Relaxed structures from a DFT study of interstitial H near the interface of ZrO2/SiO2 on Si(001)

They can include metastable forms and reference structures, such as a clean host or a free molecule. Learned potentials proposed many of the starting structures, and made any amorphous part.

A periodic cell (H9O260Si244Zr66, net moment 1 μB), relaxed in HSE06:
579
Lattice="10.8885 10.8885 0 -10.8885 10.8885 0 1.0815 -0.3679 38.1182" pbc="T T T"
O -2.567 8.093 0.235
O -8.02 13.602 0.176
O 2.858 13.596 0.17
O -2.558 18.99 0.237
Si -1.431 9.254 0.29
Si -6.844 14.726 0.308
Si 4.037 14.719 0.296
Si -1.416 20.144 0.292
Si 1.608 1.716 0.438
Si 2 7.034 0.399
Si 1.603 12.592 0.428
Si 2.014 17.925 0.39
Si -3.691 6.96 0.524
Si -6.778 9.375 0.457
Si 4.105 9.363 0.452
Si -3.671 17.846 0.523
Si -1.704 3.563 0.648
Si -3.373 12.671 0.598
Si 7.517 12.673 0.596
Si -1.701 14.447 0.644
Si 0.243 8.137 1.572
Si -8.055 10.93 1.649
Si 2.832 10.923 1.643
Si 0.253 19.021 1.569
Si 3.029 5.444 1.738
Si -2.408 10.89 1.743
Si 8.486 10.892 1.74
Si -5.209 13.655 1.683
Si 5.676 13.652 1.677
Si 3.033 16.33 1.732
Si -2.58 5.373 1.827
Si -5.252 8.18 1.78
Si 5.641 8.174 1.77
Si -2.568 16.259 1.83
Si 0.11 2.746 1.877
Si 0.111 13.627 1.871
Si -1.102 6.782 3.021
Si -9.356 9.521 3.023
Si 1.529 9.521 3.024
Si -6.612 12.256 3.005
Si 4.275 12.251 2.999
Si -1.093 17.67 3.022
Si 1.564 4.144 3.092
Si -6.548 6.783 3.15
Si 4.343 6.786 3.148
Si -3.854 9.559 3.078
Si 7.037 9.557 3.07
Si 1.565 15.029 3.085
Si -1.1 1.28 3.215
Si -3.965 4.092 3.18
Si -1.1 12.166 3.214
Si -3.959 14.983 3.183
Si -7.975 8.176 4.41
Si -2.481 8.152 4.398
Si 2.914 8.177 4.408
Si -5.257 10.905 4.412
Si 5.633 10.902 4.406
Si -7.957 13.616 4.403
Si 2.933 13.613 4.399
Si -2.479 19.04 4.394
Si -2.537 2.696 4.458
Si 0.215 5.476 4.462
Si -10.63 10.823 4.519
Si 0.258 10.823 4.521
Si -2.535 13.583 4.46
Si 0.22 16.361 4.462
Si -5.245 5.452 4.56
Si -5.244 16.342 4.559
Si -1.155 4.08 5.795
Si 4.254 4.07 5.828
Si -3.831 6.822 5.827
Si 1.569 6.833 5.803
Si -6.602 9.531 5.785
Si -1.15 9.485 5.822
Si 4.287 9.531 5.783
Si -9.281 12.248 5.811
Si -3.904 12.241 5.805
Si 1.608 12.248 5.81
Si 6.984 12.24 5.802
Si -1.153 14.968 5.796
Si 4.252 14.956 5.827
Si -3.83 17.712 5.826
Si 1.57 17.72 5.804
Si -1.15 20.374 5.82
Si -2.524 10.875 7.14
Si 8.364 10.875 7.138
Si 0.214 2.717 7.155
Si -2.495 5.437 7.188
Si 2.911 5.461 7.16
Si 0.208 8.147 7.191
Si -5.226 8.18 7.162
Si 5.663 8.18 7.16
Si -7.936 10.895 7.185
Si 2.954 10.895 7.184
Si -5.249 13.607 7.166
Si 0.216 13.605 7.156
Si 5.639 13.605 7.164
Si -2.494 16.326 7.187
Si 2.912 16.349 7.161
Si 0.208 19.034 7.189
Si -1.172 1.352 8.499
Si -3.888 4.071 8.522
Si 1.56 4.105 8.514
Si -6.593 6.799 8.516
Si 4.295 6.8 8.515
Si -9.317 9.519 8.523
Si -3.861 9.536 8.527
Si 1.572 9.519 8.523
Si 7.027 9.537 8.526
Si -1.171 12.241 8.5
Si -6.574 12.257 8.55
Si 4.314 12.257 8.549
Si -3.888 14.961 8.523
Si 1.561 14.993 8.515
Si -1.144 6.796 8.562
Si -1.144 17.685 8.562
Si 2.952 2.775 9.864
Si -5.24 5.436 9.887
Si 0.21 5.432 9.912
Si 5.648 5.437 9.887
Si -7.936 8.172 9.885
Si -2.522 8.167 9.905
Si 2.953 8.172 9.885
Si 8.366 8.168 9.904
Si -5.194 10.903 9.897
Si 0.169 10.859 9.854
Si 5.695 10.902 9.896
Si 11.057 10.86 9.853
Si -2.539 13.587 9.881
Si 8.349 13.587 9.881
Si 2.953 13.663 9.864
Si 0.21 16.321 9.912
Si 1.56 1.371 11.1
Si 1.56 12.259 11.1
Si -1.203 4.076 11.225
Si -3.901 6.806 11.247
Si 1.586 6.812 11.244
Si 6.987 6.808 11.246
Si -6.533 9.525 11.226
Si 4.356 9.525 11.226
Si -1.204 14.966 11.224
Si 1.586 17.701 11.245
Si 4.315 4.098 11.297
Si -1.183 9.53 11.29
Si 9.706 9.531 11.29
Si -3.862 12.239 11.314
Si 7.027 12.239 11.314
Si 4.316 14.986 11.298
Si -7.922 10.967 12.429
Si 2.967 10.967 12.428
Si 0.173 2.646 12.463
Si 0.173 13.535 12.462
Si -2.552 5.455 12.604
Si 2.965 5.51 12.635
Si 0.219 8.166 12.604
Si -2.552 16.345 12.602
Si 2.966 16.399 12.635
Si 0.219 19.055 12.604
Si -5.207 8.171 12.663
Si 5.682 8.171 12.662
Si -2.557 10.842 12.725
Si 8.331 10.842 12.725
Si -5.212 13.612 12.686
Si 5.677 13.612 12.687
Si 1.53 4.037 13.737
Si 1.53 14.926 13.735
Si -9.222 9.598 13.771
Si 1.666 9.599 13.769
Si -1.16 6.811 13.958
Si -6.613 12.199 13.957
Si -1.106 12.206 13.957
Si 4.275 12.199 13.956
Si 9.782 12.205 13.958
Si -1.161 17.701 13.957
Si -6.636 6.916 14.082
Si 4.252 6.916 14.082
Si -3.879 15.006 14.056
Si 7.01 15.004 14.057
Si -3.883 9.472 14.179
Si 7.004 9.472 14.179
Si 2.619 2.516 15.101
Si 0.041 5.173 15.094
Si 2.619 13.405 15.099
Si 0.042 16.063 15.092
Si 0.561 0.18 15.189
Si -2.168 2.96 15.225
Si -7.61 8.775 15.247
Si 3.277 8.774 15.245
Si 0.561 11.07 15.188
Si -2.168 13.851 15.22
Si -5.79 10.398 15.255
Si 5.097 10.398 15.255
Si -5.034 5.763 15.351
Si 5.854 5.763 15.353
Si -2.645 7.841 15.5
Si 8.243 7.841 15.5
O 1.561 1.39 15.627
O 1.561 12.28 15.627
O -1.052 4.079 15.694
O -1.052 14.968 15.691
O -3.823 6.76 15.797
O 7.064 6.76 15.798
H 0.823 5.797 16.184
H 0.824 16.686 16.181
O 3.036 3.322 16.448
O 3.038 14.215 16.443
O 0.32 10.25 16.589
O -2.719 13.092 16.558
O 8.172 13.089 16.564
O 0.321 21.14 16.592
O 2.497 8.662 16.716
H -5.51 10.825 16.655
H 5.377 10.824 16.656
O 2.501 19.554 16.719
O 5.129 5.403 16.766
O 5.131 16.291 16.764
O -1.978 8.098 16.989
O -1.977 18.989 16.987
Si 1.293 9.372 17.564
Si 1.294 20.262 17.567
Si 2.579 3.393 17.997
O -0.847 5.939 18.044
Si 2.581 14.284 17.992
O -4.412 14.444 17.956
O 6.475 14.44 17.956
O -0.848 16.828 18.04
O 1.067 4.009 18.127
Si -3.022 13.623 18.056
Si 7.866 13.62 18.061
O 1.068 14.898 18.123
Si 5.314 4.653 18.175
Si -1.096 7.527 18.238
Si 5.316 15.541 18.173
Si -1.096 18.417 18.236
O 0.342 8.264 18.254
O 0.343 19.151 18.253
O -1.664 3.503 18.532
O -1.663 14.392 18.528
O -8.249 12.805 18.622
O 2.647 12.806 18.614
O 3.824 4.21 18.667
Si -0.388 4.519 18.694
O -8.92 10.274 18.729
O 1.971 10.275 18.722
O 3.825 15.102 18.665
Si -0.387 15.409 18.688
O -3.405 12.415 19.032
O 7.483 12.417 19.043
O -4.956 5.576 19.352
O 5.928 5.576 19.356
Si -8.839 11.656 19.572
Si 2.054 11.658 19.563
O -1.861 7.777 19.674
O -1.86 18.669 19.672
O 0.55 12.144 19.947
O 0.545 1.25 19.962
O -4.246 10.121 20.045
O 6.635 10.126 20.058
O -0.18 4.75 20.271
Si -3.36 11.468 20.325
Si 7.523 11.47 20.337
O -0.18 15.642 20.264
O -1.775 11.154 20.537
O 9.108 11.153 20.551
Si -4.521 5.214 20.872
O -7.964 11.492 20.916
O 2.928 11.492 20.907
Si -4.525 16.105 20.876
Si -0.506 1.036 21.145
Si -0.501 11.927 21.129
O -3.074 4.572 21.157
O -3.077 15.46 21.155
Si -1.694 8.015 21.276
Si -1.692 18.908 21.273
Zr -4.918 8.833 21.363
Zr 5.966 8.835 21.377
O -5.617 15.073 21.518
O 5.277 15.068 21.512
O -4.544 6.681 21.576
O 6.348 6.685 21.576
O -0.526 8.972 21.667
O -3.832 12.132 21.711
O 7.054 12.134 21.725
O -0.519 19.86 21.663
O 3.245 5.785 21.77
O 3.25 16.672 21.757
Zr -1.176 4.484 21.89
Zr -1.177 15.376 21.882
O -0.862 2.426 21.964
O -6.757 8.256 21.976
O 4.125 8.258 21.959
O -0.86 13.316 21.951
O -1.572 6.61 22.13
O -3.045 8.592 22.075
O 7.849 8.595 22.078
O -1.571 17.501 22.125
O 2.846 3.177 22.245
O 2.852 14.062 22.234
Si 3.886 4.393 22.286
O 1.539 7.705 22.258
Si 3.89 15.28 22.276
O 1.542 18.591 22.254
O 0.156 0.3 22.431
O 0.166 11.192 22.412
Si 3.009 7.211 22.475
Si 3.011 18.092 22.474
O -5.51 10.3 22.657
O 5.372 10.304 22.673
Zr -7.758 11.945 22.834
Zr 3.136 11.942 22.824
O 0.386 4.817 23.24
Zr 0.683 9.25 23.21
O 0.387 15.706 23.228
Zr 0.685 20.132 23.212
Zr -3.32 6.653 23.401
O -8.31 9.982 23.37
O 2.581 9.985 23.372
Zr -3.314 17.551 23.401
Zr -4.317 11.773 23.609
Zr 6.574 11.771 23.624
O -6.017 12.847 23.674
O 4.871 12.843 23.683
O 1.598 1.841 23.827
O 1.602 12.725 23.815
O 3.849 4.617 23.939
O -4.428 5.041 23.941
O 3.851 15.504 23.928
O -4.427 15.937 23.93
O -2.043 4.898 24.021
Zr -0.46 12.459 24.039
O -2.041 15.79 24.016
Zr -0.461 1.565 24.06
O 3.339 7.238 24.142
O -5.012 7.634 24.144
O 5.877 7.645 24.137
O -2.484 12.914 24.087
O 8.407 12.91 24.104
O 3.338 18.112 24.14
Zr -6.458 9.223 24.226
Zr 4.425 9.235 24.246
Zr 1.849 14.737 24.247
Zr 1.845 3.853 24.262
Zr -0.477 6.05 24.829
O 0.562 7.858 24.778
O -0.262 10.646 24.828
Zr -0.47 16.935 24.825
O 0.568 18.743 24.777
O -2.178 7.465 24.869
O 10.636 10.645 24.855
O -2.17 18.357 24.869
O -4.667 10.182 24.979
O 6.227 10.18 24.997
Zr 5.032 5.959 25.096
Zr -3.383 14.536 25.131
Zr 7.501 14.533 25.145
Zr 5.023 16.839 25.101
O -7.185 11.228 25.19
O 3.71 11.216 25.206
O 0.111 13.983 25.345
O 0.11 3.092 25.366
O 1.366 5.506 25.562
O -4.318 12.596 25.622
O 6.57 12.595 25.634
O 1.373 16.39 25.55
Zr -6.357 13.104 25.827
Zr 4.529 13.092 25.833
O 2.709 3.045 26.007
O 2.71 13.929 25.987
O -5.301 14.925 26.047
Zr 2.13 7.337 26.134
O -7.186 8.78 26.131
O 5.58 14.921 26.056
Zr 2.134 18.218 26.133
O 3.701 8.783 26.153
O 6.704 6.286 26.442
O -4.197 6.289 26.454
O 3.745 6.05 26.625
O -2.296 9.787 26.614
O 8.596 9.789 26.636
O 3.745 16.934 26.635
O -1.121 6.019 26.705
O -1.105 16.915 26.703
Zr -2.601 7.607 26.877
Zr 8.3 7.602 26.882
Zr 10.515 10.437 26.919
Zr -0.379 10.45 26.893
Zr -4.087 10.676 26.859
Zr 6.795 10.665 26.88
O 1.471 0.804 27.013
O -2.907 3.768 27.045
O 1.27 9.151 27.002
Zr -7.863 10.482 27.029
O 1.466 11.693 26.984
O -2.895 14.652 27.028
O 1.282 20.035 27.007
Zr 3.016 10.481 27.055
O -0.963 12.378 27.14
O -0.952 1.48 27.174
Zr 0.936 2.745 27.269
Zr 0.938 13.635 27.253
O -6.176 11.792 27.461
O 4.714 11.786 27.477
O 6.496 8.836 27.699
O -4.403 8.856 27.691
Zr -4.388 4.933 28.023
Zr -4.383 15.809 28.012
O -0.928 7.966 28.119
O -0.91 18.857 28.132
O 1.899 6.903 28.197
O 1.884 17.768 28.187
O -0.505 3.941 28.334
O -3.624 12.042 28.301
O 7.26 12.043 28.317
O -0.498 14.835 28.319
O 2.261 14.65 28.447
O 2.238 3.795 28.468
Zr -1.997 13.396 28.527
Zr 8.885 13.392 28.544
Zr 3.363 5.487 28.616
O -5.974 14.557 28.578
O 4.926 14.567 28.605
Zr 3.347 16.366 28.637
O -2.869 6.206 28.68
O -2.854 17.086 28.667
Zr -0.941 5.89 28.875
Zr -0.924 16.784 28.875
O -5.697 6.41 28.981
O 5.22 6.386 28.96
O -8.083 9.695 29.009
O 2.748 9.738 29.039
O -0.289 10.372 28.985
O 10.631 10.356 29.021
Zr 0.798 8.552 29.109
Zr 0.838 19.426 29.125
Zr -5.286 12.776 29.347
Zr 5.611 12.793 29.363
Zr 5.786 8.32 29.546
Zr -5.139 8.35 29.527
O 0.874 12.787 29.509
O 0.901 1.909 29.551
O -3.585 14.363 29.551
O 7.316 14.378 29.573
O -5.495 10.514 29.806
O 5.425 10.461 29.828
O -7.164 12.423 30.045
O 3.739 12.405 30.04
O 0.12 6.988 30.248
O 0.157 17.871 30.259
Zr 2.351 3 30.374
O -1.656 12.752 30.425
O 9.25 12.759 30.432
Zr 2.335 13.847 30.36
O 2.93 5.151 30.523
O 2.862 15.996 30.514
O -3.549 8.243 30.558
O 7.375 8.211 30.577
Zr -7.295 10.38 30.678
Zr 3.634 10.363 30.692
Zr -0.018 11.386 30.737
Zr 10.895 11.391 30.752
O -1.314 15.521 30.93
O -1.293 4.654 30.967
O 4.348 8.404 30.992
O 0.83 9.388 31.024
O 0.951 20.272 31.039
O -6.464 8.509 31.068
H 2.844 7.586 31.336
O -5.017 13.378 31.416
O 5.875 13.371 31.423
Zr -2.945 14.13 31.557
Zr 7.957 14.161 31.578
O 1.955 0.888 31.786
O 1.909 11.798 31.758
O 1.133 3.757 31.884
O 1.081 14.584 31.861
Si -3.253 8.441 32.128
Si 7.727 8.43 32.135
O 3.571 3.421 32.223
Si -0.241 4.559 32.185
O 2.413 7.31 32.17
O 3.542 14.291 32.208
Si -0.287 15.396 32.158
O -3.809 4.951 32.272
Zr 0.161 7.934 32.309
O -3.756 15.827 32.262
Zr 0.293 18.79 32.324
O -1.799 7.87 32.403
O -1.047 10.938 32.429
O 2.431 18.109 32.43
O -1.693 18.776 32.382
O -3.49 9.981 32.523
O 7.485 9.979 32.499
O 9.903 10.988 32.457
Zr 2.546 16.078 32.642
Zr 2.684 5.234 32.656
Si -6.024 13.484 32.692
Si 4.835 13.471 32.676
O 0.388 5.91 32.793
O 3.124 9.84 32.786
O -3.05 12.615 32.82
O 7.873 12.63 32.818
O 0.359 16.731 32.779
O -7.691 9.859 32.886
O -4.425 7.603 32.958
O 6.558 7.587 32.974
O 4.231 11.998 33.022
Si -2.496 11.139 33.109
Si 8.436 11.154 33.11
Si 2.714 11.358 33.128
O -6.633 12.023 33.064
O 4.806 5.907 33.174
Zr -6.817 7.981 33.156
Si -8.144 11.387 33.171
O 4.729 16.829 33.152
O -1.038 3.647 33.305
Si -4.518 5.943 33.294
Si 6.449 5.932 33.296
Zr 4.197 7.982 33.289
O -1.073 14.494 33.289
O -5.43 14.18 34.041
O 5.433 14.166 34.027
O 0.276 8.692 34.136
O 0.314 19.604 34.135
O 1.929 0.811 34.493
O 1.926 11.658 34.475
O 2.408 5.257 34.594
O 2.429 16.109 34.601
O -3.711 5.844 34.707
O -2.616 10.961 34.733
O 8.292 10.969 34.731
O -3.644 16.705 34.71
Si -0.867 14.319 34.939
Si -0.868 3.462 34.954
O 3.334 7.658 35.045
O 3.427 18.509 35.007
O 0.651 2.907 35.324
O 0.647 13.75 35.296
O 3.506 2.538 35.532
O -1.267 4.918 35.526
O -1.667 7.469 35.452
O -2.066 13.39 35.454
O 3.504 13.383 35.523
O 8.833 13.396 35.452
O -1.212 15.785 35.517
O -1.604 18.34 35.453
Si 1.976 1.956 35.648
Si -0.172 8.131 35.575
Si 1.975 12.802 35.63
Si -5.755 13.671 35.571
Si 5.125 13.654 35.558
Si 2.454 17.349 35.635
Si -0.119 19.027 35.57
Si -2.425 6.058 35.688
Si 2.389 6.473 35.657
O -4.663 12.455 35.719
O 6.235 12.454 35.704
Si -2.362 16.93 35.69
Si -3.051 12.132 35.757
Si 7.848 12.138 35.752
O 0.958 17.885 35.94
O 0.881 6.97 35.96
O -0.108 9.215 36.812
O -5.438 14.67 36.824
O 5.437 14.656 36.81
O -0.078 20.102 36.817
O 1.899 1.24 37.1
O 2.839 5.892 37.105
O 1.894 12.102 37.091
O 2.887 16.78 37.094
O -3.053 6.001 37.184
O -3.002 16.873 37.18
O -2.714 11.674 37.259
O 8.178 11.68 37.255
H -0.148 3.626 37.438
H -5.046 9.581 37.367
H 5.83 9.567 37.356
H -0.142 14.499 37.431
O -6.78 7.879 38.096
O 4.106 7.863 38.093
